Simulation summary

SrLaAuSTe2 in Cmcm, K-on-Sr substitution (KSr), 1 out of 6 / r²SCAN+D3(BJ)-ATM (remark: doubtful: the cells may differ in a second way, such as a distortion that only some of them made, so their differences needn't come from the stated change) / substitution energy 2.28 eV
ordered RuCl2.5I0.5 in Amm2, Mn-on-Ru substitution (MnRu), 1 out of 8 / HSE06 hybrid DFT (remark: doubtful: it includes the strain energy of another functional's geometry) / substitution energy -2.32 eV
Ti2Rh in I4/mmm, Na substituting for Rh, 1 in 9 / DFT (PBEsol) / substitution energy 4.25 eV
PtIn2 in Fm-3m, Sn-on-Pt substitution (SnPt), 1 out of 8 / DFT-LDA (remark: doubtful: it includes the strain energy of another functional's geometry) / substitution energy 1.63 eV